{"formula": "C7H15ClN2O4", "sg": "P1", "xc": "r²SCAN+rVV10", "mean electron mass [electron masses]": 0.79}
{"formula": "LiCaRhH6", "sg": "F-43m", "xc": "r2SCAN meta-GGA", "mean electron mass [electron masses]": 0.51}
{"formula": "C20H20N4O6S2", "sg": "P-1", "xc": "r²SCAN+rVV10", "mean electron mass [electron masses]": 5.50}
{"formula": "LaMg2ZnP3", "sg": "P6_3/mmc", "xc": "r2SCAN meta-GGA", "mean electron mass [electron masses]": 0.51}
{"formula": "MgMn2S4", "sg": "P2/m", "xc": "r2SCAN meta-GGA", "mean electron mass [electron masses]": 2.10}
{"formula": "MgMn2(PO4)2", "sg": "Amm2", "xc": "r²SCAN+U", "mean electron mass [electron masses]": 0.47}
{"formula": "C12H8CdN2O4S", "sg": "P-42_1m", "xc": "r²SCAN+rVV10", "mean electron mass [electron masses]": 17.00}
{"formula": "beta-PrZnPO", "sg": "R-3m", "xc": "r2SCAN meta-GGA", "mean electron mass [electron masses]": 0.69}